Computed values

According to vdW-DF2, Co(0001) with adsorbed TaCl$_{5}$ and no other surface species or termination layer (molecularly adsorbed at 1.19 per nm²) has a shortest Ta-Co bond length between adsorbate and surface of 2.51 angstrom.

At the r2SCAN level, an O atom (bonded to 2 In, 1 Ga and 1 Zn; 2.81 Å from the defect) at an O vacancy holding two H (charge 0; as two H on metals; the missing O was bonded to 1 In, 1 Ga and 2 Zn; nearest metals Ga at 1.9 Å, Zn at 2.1 Å, Zn at 2.1 Å, In at 2.4 Å and Zn at 3.3 Å) in amorphous In-Ga-Zn oxide (In:Ga:Zn = 2:1:3) (remark: such values missed their lab check; a learned potential made the glass) shows an oxygen-17 quadrupolar coupling C_Q of 3.07 MHz and an electric field gradient asymmetry parameter of 0.44.

At the r²SCAN on r²SCAN+rVV10 geometries level, a C atom (bonded to 3 H and In; one of 3 alike) of intact adsorbed InMe3 on (NH$_{2}$ + H)/Si(100)-(2×1) (one pair per dimer, all NH$_{2}$ on one side of the row) (coverage = 0.85/nm2) shows a ground-state QTAIM charge of C of -0.37 e, a net Bader charge of the core-ionized carbon atom, core-hole charge included of -1.18 e, an adsorbate Bader electron gain in the core-hole state (overstates charge transfer) of 0.08 and an initial-state C 1s CLS range over like atoms (max − min) of 0.25 eV.

At the r2SCAN level, $\mathrm{Mn_{i}}$ diffusion in Ta (space group Im$\bar{3}$m) (remark: not checked against measurements; a lower path may be missing) shows a highest saddle-point energy along the Mn diffusion path relative to bulk Mn of 3.52 eV.

According to PBEsol ΔSCF on r²SCAN geometries, scandium replacing indium ($\mathrm{Sc_{In}}$) in bixbyite In$_{2}$O$_{3}$ (space group Ia$\bar{3}$) (charge 0, on the In site with 6 O at 2.13 to 2.23 Å, atom: O with 3 In at 2.13 to 2.20 Å and 1 Sc at 2.20 Å, 2.2 Å from the defect) (remark: such values missed their lab check) has an E$_{B}$(O 1s) − E$_{B}$(O 1s, perfect crystal) of -0.11 eV.

According to ωB97M-V//ωB97X-D3(BJ), the gas-phase ion-pair formation e⁻ + i-C3F7CN → CF3CFCN⁻ + CF3⁺ + e⁻ (parent molecule: heptafluoroisobutyronitrile) (remark: not checked against measurements) has a minimum energy thermochemically required for the reaction at 0 K of 9.72 eV.

At the r²SCAN-D4//ωB97X-D3(BJ) level, the gas-phase dissociative ionization e⁻ + NHEt → MeCH=NH + H⁺ + 2 e⁻ (parent molecule: ethylaminyl radical) (remark: not checked against measurements) shows a minimum energy thermochemically required for the reaction at 0 K of 14.89 eV.

According to transition-state theory on optB88-vdW//r²SCAN+rVV10, MoCl5 adsorbed on a full inhibitor layer of CF3COOH (bound by CF3COOH + OH* → C2O2F3* + H2O; 3.6 per nm²) on amorphous Al$_{2}$O$_{3}$ with 7.2×10¹⁴ OH/cm² (1.11 nm² periodic slab model) (remark: not checked against measurements; one patch of a glass that a learned potential made; the slab has a lower form; with estimated vibrations) has a log10 of the molecular desorption rate constant in s⁻¹ at 250 °C of 11.1 and a log10 of the molecular desorption rate constant in s⁻¹ at 400 °C of 13.0.